Calculated properties

Formula & Space group & Theory & Formation energy [eV atom⁻¹] \\
\hline
Al4Sb3As & P-43m & r2SCAN+rVV10 & -0.30 \\
lead indium telluride Pb15InTe16 & Im-3m & revTPSS & -0.36 \\
W8ReAl2Si6 & I4mm & r²SCAN & -0.24 \\
Mo4SbSe23Ta8 & Cm & r2SCAN+rVV10 & -0.83 \\